Computed values

Within MACE-MPA-0 (machine-learned potential), LiBiV2O7 [C2] (+1.6% axial strain along [001] at fixed cross-section) is found to have an energy difference ΔE with respect to the unstrained lattice of 0.972 meV atom⁻¹ and a uniaxial tensile stress (negative in compression) of 1.291 GPa. A two-dimensional crystal of InSbTe3 (+1.5% in-plane biaxial strain) was studied in PBE, where its energy difference ΔE with respect to the unstrained lattice equals 2.606 meV atom⁻¹ and its avg. in-plane σ_2D (tension > 0) equals 1.012 N/m. Within r2SCAN+rVV10, PtNiSi2 [Pmc21] (+1% uniaxial strain along [010]) (remark: doubtful: it includes the strain energy of another functional's geometry) is found to have an energy difference ΔE with respect to the unstrained lattice of 2.273 meV atom⁻¹. ordered W0.5Mo0.5Se2 [Pmma] (under biaxial strain of +1% in the (100) plane) was studied in PBE+D3(BJ), where its energy difference ΔE with respect to the unstrained lattice equals 2.593 meV atom⁻¹ and its average in-plane stress (σ_xx + σ_yy)/2 (tensile > 0) equals 2.179 GPa. Within PBE, AgCu7O4 [C2/m] (+3% biaxial strain in the (001) plane) is found to have an energy difference ΔE with respect to the unstrained lattice of 2.050 meV atom⁻¹ and an average in-plane stress (σ_xx + σ_yy)/2 (tensile > 0) of 0.738 GPa. ordered Cs0.75Rb0.25Cl [Cmmm] ([010] axis strained uniaxially by +2%) was studied in PBE, where its energy difference ΔE with respect to the unstrained lattice equals 0.937 meV atom⁻¹ and its uniaxial tensile stress (negative in compression) equals 0.638 GPa. 4H-BaRuO3 [P63/mmc] (+3% biaxial strain in the (0001) plane, other dimensions held) was studied in CHGNet 0.3.0 (machine-learned potential), where its energy difference ΔE with respect to the unstrained lattice equals 15.49 meV atom⁻¹ and its average in-plane stress (σ_xx + σ_yy)/2 (tensile > 0) equals 5.462 GPa. KLiNb2Se4 [P-3m1] (+3% uniaxial strain along [11-20]) was studied in SevenNet-0 (machine-learned potential), where its energy difference ΔE with respect to the unstrained lattice equals 4.493 meV atom⁻¹ and its uniaxial tensile stress (negative in compression) equals 2.314 GPa. Al2AsSb [R3m] (+1.6% biaxial strain in the (10-10) plane) was studied in PBE, where its energy difference ΔE with respect to the unstrained lattice equals 4.928 meV atom⁻¹ and its average in-plane stress (σ_xx + σ_yy)/2 (tensile > 0) equals 1.812 GPa. Ti2CO [R-3m] (+2% biaxial strain in the (11-20) plane, other dimensions held) was studied in PBEsol (remark: doubtful), where its energy difference ΔE with respect to the unstrained lattice equals 13.07 meV atom⁻¹. Within PBE, MgScGaSnN4 [Pm] (+3.6% biaxial strain in the (100) plane) is found to have an energy difference ΔE with respect to the unstrained lattice of 23.71 meV atom⁻¹ and an average in-plane stress (σ_xx + σ_yy)/2 (tensile > 0) of 7.180 GPa. Within PET-OMat-S (machine-learned potential), ordered Ta0.6Nb0.4C [C2/m] ((001) plane strained biaxially by +2.4%, remaining dimensions unchanged) is found to have an energy difference ΔE with respect to the unstrained lattice of 27.42 meV atom⁻¹ and an average in-plane stress (σ_xx + σ_yy)/2 (tensile > 0) of 15.34 GPa. Li6AsO5Cl [F-43m] ((001) plane strained biaxially by +2.25%, remaining dimensions unchanged) was studied in rSCAN, where its energy difference ΔE with respect to the unstrained lattice equals 4.802 meV atom⁻¹ and its average in-plane stress (σ_xx + σ_yy)/2 (tensile > 0) equals 2.914 GPa. Within rigid-ion Morse (force field), rhombohedral BaTiO3 [R3m] (under biaxial strain of -1.2% in the (0001) plane) (remark: doubtful) is found to have an energy difference ΔE with respect to the unstrained lattice of 4.535 meV atom⁻¹ and an average in-plane stress (σ_xx + σ_yy)/2 (tensile > 0) of -4.818 GPa. Ni3Sn4 [C2/m] (+1% uniaxial strain along [010], other dimensions held) was studied in PET-MAD-S 1.6 (machine-learned potential), where its energy difference ΔE with respect to the unstrained lattice equals 0.842 meV atom⁻¹ and its uniaxial tensile stress (negative in compression) equals 1.496 GPa. PbSn4Se5 [I4/mmm] (under biaxial strain of +2.4% in the (001) plane) was studied in r²SCAN (remark: doubtful), where its energy difference ΔE with respect to the unstrained lattice equals 12.55 meV atom⁻¹.